Calculations on a Si_Bi center in rhombohedral Bi2Se3 in R-3m with HSE06 yield a shortest Si–Se separation, defect charge +1 of 2.29 Å and a Δr(Si) from the lattice site, q = +1 of 0.72 Å.